DFT results

At the r2SCAN meta-GGA level, the V$_\text{Zr}$–F$_\text{O}$ complex in baddeleyite (zirconia) (remark: the host may rearrange around F_O–v_Zr(0); F_O–v_Zr can rearrange into a lower defect) shows a metastable ε(0/1−) − E$_v$ of 1.05 eV.